DFT results

| compound | space group | case | functional | remark | energy of substitution [eV] |
|---|---|---|---|---|---|
| RbAgZnSe$_2$ | C2/m | nickel-on-silver substitution, 1 in 6 | DFT (r2SCAN) | - | 0.9 |
| Y$_3$WO$_7$ | C222$_1$ | nitrogen-on-oxygen substitution (site 2 of 5), 1 in 28 | DFT (r2SCAN) | - | 1.7 |
| CrB-type YSi | Cmcm | zirconium-on-yttrium substitution, 1 in 16 | DFT (r2SCAN) | - | 0.3 |
| monoclinic Ba$_2$BiTaO$_6$ | - | strontium-on-barium substitution, 1 in 8 | hybrid DFT (HSE06) | doubtful: it includes the strain energy of another functional's geometry | 0.1 |
| Sr$_6$S$_5$Se | C2/m | scandium-on-strontium substitution (site 1 of 2), 1 in 24 | hybrid DFT (HSE06) | doubtful | 1.7 |
| BaN3Cl | P21/m | C substituting for N (3-fold site), 1 in 18 | DFT-PBEsol | doubtful: it relaxed to a cell whose proportions differ from the given one's by over 8% | 3.0 |
| Mo3ReS4Se4 | #44 | Sc-on-Mo substitution (next to 4 S and 2 Se), 1 out of 6 | DFT (LDA) | doubtful: it includes the strain energy of another functional's geometry | -2.1 |
| FeNiB | Pnma | carbon-on-boron substitution, 1 in 8 | DFT-PBEsol | - | 1.6 |
| SrPbCdO$_2$Cl$_2$ | Cm | iodine-on-chlorine substitution (next to 2 Cd and 2 Sr), 1 in 8 | MACE-MPA-0 (machine-learned potential) | - | 1.1 |
| Y2CoNiO6 | R-3 | Mg substituting for Ni, 1 in 4 | hybrid DFT (HSE06) | - | -2.5 |
| TaSn$_4$Se$_{10}$ | P-3m1 | chlorine-on-selenium substitution (site 2 of 5), 1 in 30 | optB88-vdW | doubtful: it includes the strain energy of another functional's geometry | -1.1 |
| Nb$_3$WSeTe$_7$ | Cm | antimony-on-selenium substitution, 1 in 4 | rMS-RPBEl | doubtful: it includes the strain energy of another functional's geometry | 1.2 |
| Sc$_4$O | Pm-3m | tungsten-on-scandium substitution (12-fold site), 1 in 32 | DFT (LDA) | doubtful: it includes the strain energy of another functional's geometry | 0.2 |
| SrAuSi | P-6m2 | Cd substituting for Au, 1 in 8 | DFT (LDA) | doubtful: it includes the strain energy of another functional's geometry | 1.0 |
| AlB2-type NbB$_2$ | P6/mmm | rhodium-on-niobium substitution, 1 in 8 | PET-OMAD-S (machine-learned potential) | - | 3.0 |
| Zr$_3$Au$_2$Al | Fd-3m | titanium-on-zirconium substitution, 1 in 12 | DFT (r2SCAN) | - | 0.4 |